- hydroxylated monoclinic HfO$_2$($\bar{1}$11) (2.3 terminal and 2.3 bridging OH per nm²) with OH replaced by F at 3.1 per nm², recoil ejection of Hf from the surface, kick along the outward normal to the Hf atom, which has 6 Hf-O and 1 Hf-F bonds to the surface and lies 2.01 Å below the highest atom, 1.31 nm² cell at 0 K: r2SCAN+rVV10 on r2SCAN geometries (remark: not checked against measurements) frozen-geometry removal energy E$_{rem}$ of neutral Hf 25.83 eV